Computed values

compound  space group  case  functional  remark  result
gas-phase ligand exchange Ir(acac)(cod) + Al(CH3)2Cl → Ir(cod)Cl + Al(acac)(CH3)2  -  acac: acetylacetonate, cod: 1,5-cyclooctadiene  ωB97M-V//ωB97X-D3(BJ)  not checked against measurements  molar reaction enthalpy ΔrH at T = 298 K -23.1 kJ/mol; ΔGr at 1 bar and 100 °C -27.0 kJ/mol; ΔGr at 1 bar and 200 °C -28.4 kJ/mol; ΔGr at 1 bar and 300 °C -29.9 kJ/mol; ΔGr at 1 bar and 400 °C -31.4 kJ/mol
adsorbed MoF6 on bare Ta(110)  -  coverage 0.81 per nm², reacted: split into MoF4 (on Ta) and 2 × F (on Ta), 2 Mo-F bonds opened  vdW-DF2  the same calculation in r2SCAN+rVV10 missed its lab check; other products may be lower  reactive adsorption energy from the gas (negative if exothermic) -6.92 eV
diamond cubic Si  Fd-3m  Pt on Si's site next to Se on Si's site, charge 0, spin 1, about C3v symmetry, nucleus: Pt with 3 Si at 2.31 to 2.32 Å and 1 Se at 2.50 Å, part of the defect and with the most spin  PBEsol on HSE06 geometries  transition-metal guests' couplings missed their lab check; the ground state is unsure; a mean over unlike nuclei or directions; not a gapped ground state in this method; sensitive to the k-mesh; much of the isotropic part may be the PAW potential's error; rough, as it's sensitive to the k-mesh; the orbital term is left out, and may be large  average of the three principal values of the ¹⁹⁵Pt hyperfine tensor -58.0 MHz
hexagonal TiB2  P6/mmm  migration of the In interstitial  r2SCAN meta-GGA  -  Bader charge on In in the most stable configuration -0.39 e; magnetic moment of In in the lowest-energy state 0 μB; ΔV_rel (ground state) 28.1 Å³; shortest In-B distance in the lowest-energy state 2.05 Å; shortest In-Ti distance in the lowest-energy state 2.52 Å